Computed values

formula & symmetry & case & theory & substitution energy E$_{sub}$ [eV] \\
\hline
Mo4SSe7 & P3m1 & W substituting for Mo (site 2 of 4), 1 in 12 & r²SCAN+D3(BJ) & 0.4 \\